Task: estimate the optB86b-vdW result for bilayer α-In2Se3 with oppositely polarized layers (tetrahedral sides outward) sliding from AbBcA BaCcB into AbBcA CbAaC registry (stacking sequence read from the bottom up, capital letters denote anions) (remark: not checked against measurements; a layer's own planes slip at some shifts, so it may keep its form only by symmetry; sensitive to the choice of valence shells; a change to the β form may be easier than sliding).
Answer: potential energy barrier for sliding one layer over the other 24.03 meV per unit cell and barrier height per unit area along the sliding path 1.694 meV/Å²

Q: What does rev-vdW-DF2 give for a parallel H-MoTe2 homobilayer along the lateral displacement pathway from AbA BcB to AbA CaC (layers pressed together at 2 GPa, registry given from bottom to top, anions as capital letters) (remark: not checked against measurements; sensitive to the choice of valence shells)?
A: The potential energy barrier for sliding one layer over the other is 41.84 meV per unit cell, the barrier height per unit area along the sliding path is 3.893 meV/Å² and the ideal interlayer shear strength is 965 MPa.